DFT results

Crystal  Theory  Shortest bond from adsorbate Al to surface Ru [Å]  Shortest bond from adsorbate Al to surface Al [Å]  Al-Cl bond length within the adsorbate [Å]
AlCl adsorbed on Al/Ru-terminated RuAl(110)  rev-vdW-DF2  2.45  2.84  2.11